{"formula": "a-InGaZnO4 obtained at a quenching rate of 270 K ps⁻¹", "case": "O atom (bonded to 2 In and 1 Zn; 3.26 Å from the defect) at an O vacancy holding one H (charge +1; as H on metal; the missing O was bonded to 1 In and 3 Zn; nearest metals Zn at 1.9 Å, Zn at 1.9 Å, Zn at 2.3 Å, In at 2.4 Å and Ga at 3.6 Å)", "xc": "r2SCAN", "remark": "such values missed their lab check; a learned potential made the glass", "¹⁷O QCC (C_Q) [MHz]": 5.37, "quadrupole asymmetry parameter η": 0.68}
{"formula": "Rh2Si", "sg": "Pnma", "case": "off-center N on Rh's site, the 4c Rh site whose nearest neighbor is Si at 2.39 Å", "xc": "LAK + defect scattering theory", "remark": "not checked against measurements", "average residual resistivity per at.% over crystal directions, dilute limit [μΩ cm per at.%]": 61.3}
{"formula": "YSi (yttrium monosilicide)", "sg": "Cmcm", "case": "randomly placed Y vacancies, mean over directions with stationary atoms, defect-to-lattice-site ratio 6.2:100, or 12% of the yttrium positions", "xc": "PBEsol + Kubo-Greenwood", "remark": "not checked against measurements", "electrical resistivity in the T → 0 limit [μΩ cm]": 160, "residual resistivity per unit defect concentration [μΩ cm per % of sites]": 26}
{"formula": "Cl substituting for Cu at the (101)[010] symmetric tilt grain boundary in θ-CuAl2", "case": "1.08 solute atoms per nm²", "xc": "r²SCAN + Landauer transport", "remark": "this method missed its lab check on pure metals' clean boundaries; a lower structure of the clean boundary exists", "additional specific resistance due to the solute [fΩ m²]": 0.198, "specific resistance [fΩ m²]": 0.868, "average electron reflection coefficient [%]": 45.9, "Landauer G/A [×10¹⁵ S/m²]": 0.5286}
{"formula": "SiCl-covered Pt(111)", "case": "slab cell with a surface area of 1.29 nm²", "xc": "rev-vdW-DF2", "remark": "the surface itself rearranges; at best metastable in rev-vdW-DF2", "work function at an adsorbate density of 8.6 nm⁻² [eV]": 4.89, "mean net charge per adsorbate from Bader analysis, coverage 8.6 per nm² [e]": 1.23, "work function at an adsorbate density of 9.3 nm⁻² [eV]": 5.15, "mean net charge per adsorbate from Bader analysis, coverage 9.3 per nm² [e]": 1.15}
{"formula": "Mo((CH3)3CN)2(HN(CH3)2)(NH) adsorbed on Mo/N-terminated β-Mo2N(001)", "xc": "r²SCAN+rVV10//rev-vdW-DF2", "remark": "the same calculation in rev-vdW-DF2 missed its lab check", "energy of formation from Mo(s), CH4(g), NH3(g) and H2(g) [eV]": 4.65}
{"formula": "Mo_6 cluster on the clean MgO(100) surface", "case": "lowest-energy structure found, unreacted with the surface", "xc": "HSE06+D3(BJ)//r²SCAN+rVV10", "remark": "the same calculation in r2SCAN+rVV10 missed its lab check", "binding energy per atom relative to isolated adatoms (positive = bound) [eV]": 2.24, "per-atom atomisation energy of the adsorbed cluster into gas-phase atoms, leaving the clean slab [eV]": 3.09, "energy cost of dividing into two surface-bound clusters with 4 and 2 atoms [eV]": 2.64}
{"formula": "Si3Ge in the P-4m2 structure with 4.17% Sn occupancy of the Si sublattice (1.5×10²¹ cm⁻³)", "case": "ordered alloy, periodic array of neutral dopants, site beside 2 Si and 2 Ge, at the undoped r2SCAN lattice, site symmetry mm2", "xc": "r2SCAN", "remark": "not checked against measurements; another form is close in energy, and other methods may prefer it", "interatomic distance from Sn averaged over its first nearest neighbors (1NN) [Å]": 2.547, "minimum nearest-neighbor bond length d_min of Sn [Å]": 2.532, "length of the longest bond between tin and its nearest neighbours [Å]": 2.562, "distance of Sn from the ideal lattice position [Å]": 0.00, "mean undoped-host bond length at the substitution site [Å]": 2.379, "mean lattice strain Δa/a on cell relaxation [%]": 0.614}